{"formula": "SbAsTe3", "sg": "No. 12", "xc": "r²SCAN's bands fitted to HSE06's (with spin-orbit coupling)", "energy gap Eg of the band structure used, at the HSE06+SOC level [eV]": 0.35}
{"formula": "SrAlSiN3(101) surface", "sg": "No. 4", "xc": "DFT-r2SCAN", "specific surface energy [J m⁻²]": 1.57}